Calculated properties

Within WC, the hafnium tantalum antimonide Hf2Ta3Sb4 (space group Cm, no. 8) is found to have a D(E) averaged from about 0.2 eV below to about 0.2 eV above E_F of 0.591 states/eV per atom.
Within r²SCAN, Ti5Ta4Co (space group P4/mmm) (remark: doubtful: it relaxed to a cell whose proportions differ from the given one's by over 8%) is found to have an atomic volume of 16.8 Å³/atom.
Within r²SCAN, intermetallic Ba4Ir2AuZn (space group P-6m2, no. 187) is found to have an atomic volume of 38.1 Å³/atom.
intermetallic Ni7Pd2 (space group P-62m, no. 189) was studied in MGGAC, where its D(E) averaged from about 0.2 eV below to about 0.2 eV above E_F equals 0.997 states/eV per atom, its degree of spin polarisation around E_F equals -73.94 % and its highest spin moment of any atom equals 0.868 μB.